trigonal GST147, P-for-Te substitution (P_Te) (site 1 of 4), 1 in every 28 substituted
functional: rVV10
lattice constant a: 4.347 angstrom
c-axis lattice parameter: 23.93 angstrom
average distance from the dopant site to its 3 nearest neighbors: 2.708 angstrom
per-atom volume change ΔV/V0: -1.499 %

rhombohedral GeSi4 [No. 166], As-for-Si substitution (As_Si) (site 1 of 4), 12.5% As doping
functional: DFT-PBE
lattice constant a: 3.917 angstrom
c-axis lattice parameter: 48.59 angstrom
average distance from the dopant site to its 4 nearest neighbors: 2.485 angstrom
per-atom volume change ΔV/V0: 2.285 %

cubic NiPdSi [No. 216]
functional: DFT-PBE
lattice constant a: 5.539 angstrom
D_calc: 7.550 g/cm^3
average nearest-neighbor distance: 2.399 angstrom
shortest interatomic distance d_min: 2.399 angstrom

tetragonal Nb4CN2 [No. 119]
functional: DFT-PBEsol
lattice constant a: 4.379 angstrom
c-axis lattice parameter: 8.694 angstrom
D_calc: 8.201 g/cm^3
average nearest-neighbor distance: 2.152 angstrom
shortest interatomic distance d_min: 2.130 angstrom

In3AlGa2S3Se3, As substituting for Se in a sheet, 1 in 9
functional: DFT-PBEsol
lattice constant a: 6.485 angstrom
distance between the outermost atomic planes: 5.278 angstrom
average distance from the dopant site to its 3 nearest neighbors: 2.612 angstrom
relative change in area per atom: -1.375 %

nevskite (bismuth monoselenide) [No. 164], Pb-for-Bi substitution (Pb_Bi) (site 3 of 3), 5.56% Pb doping
functional: PBE+D3(BJ)
lattice constant a: 4.188 angstrom
c-axis lattice parameter: 22.93 angstrom
average distance from the dopant site to its 6 nearest neighbors: 3.059 angstrom
per-atom volume change ΔV/V0: -0.300 %

tetragonal Na6PbO5 [No. 107], Cd-for-Na substitution (Cd_Na) (4-fold site), 16.7% Cd doping
functional: DFT-PBE
lattice constant a: 7.998 angstrom
c-axis lattice parameter: 5.737 angstrom
average distance from the dopant site to its 4 nearest neighbors: 2.232 angstrom
per-atom volume change ΔV/V0: 6.369 %

15R-zinc monosulfide, Au-for-Zn substitution (Au_Zn) (site 4 of 5), 20% Au doping
functional: DFT-PBEsol
lattice constant a: 3.808 angstrom
c-axis lattice parameter: 47.09 angstrom
average distance from the dopant site to its 4 nearest neighbors: 2.396 angstrom
per-atom volume change ΔV/V0: 2.433 %